Calculated properties

Nb substituting for Hf (14-fold site) in Hf6CoP2 in P31m (1 in 18) was studied in LDA (remark: doubtful: it includes the strain energy of another functional's geometry), where its energy of substitution equals 0.16 eV.
Within r²SCAN+rVV10, a silicon atom occupying a carbon lattice site in V4Au2CN in P-3m1 (site fraction 1/4) is found to have an energy of substitution of 4.18 eV.
Within HSE06+D3(BJ), an antimony atom occupying a tellurium lattice site in WMoSe3Te in P-3m1 (site fraction 1/8) (remark: doubtful: it includes the strain energy of another functional's geometry) is found to have an energy of substitution of 1.33 eV.
Cd substituting for In in InAu2Bi in Pmmn (1 in 8) was studied in HSE06, where its energy of substitution equals 0.22 eV.